Bi at the Σ5 (001) twist grain boundary in fcc Cu, one solute atom per 0.64 nm²
functional: RPBE
remark: the same calculation in r2SCAN missed its lab check
segregation energy from a substitutional site in bulk Cu (negative if bound) (most stable site): -0.93 eV